According to r²SCAN, Cu2O5Se [C2/c] has a mean atomic volume of 11.6 Å³/atom.
According to r²SCAN, Al3BC [P63/mmc] has an incompressibility of 153 GPa.
According to r²SCAN, Co2KSe2 [I4/mmm] has a density ρ of 5.02 g/cm³, a signed distance to the hull of all other phases (positive above) of 21 meV/atom, an E_coh of 3.68 eV/atom and a density of states at the Fermi level of 0.42 per eV per atom.
At the HSE06 level, BaF6Hf [Cmme] shows a magnetization M of 0.00 Bohr magnetons per atom.
At the PBE level, TiFeAs [Pnma] shows a formation energy from the elements of -0.69 eV/atom.
At the HSE06 level, BaAg2SnS4 [I-42m] shows a magnetization M of 0.00 Bohr magnetons per atom.
At the r²SCAN+U level, F7NiRbZr [Amm2] shows a computed minimum direct energy gap of 4.86 eV.
According to r²SCAN+rVV10, Cs4SnTe3 [R3m] has a density ρ of 3.77 g/cm³ and an E_coh of 2.74 eV/atom.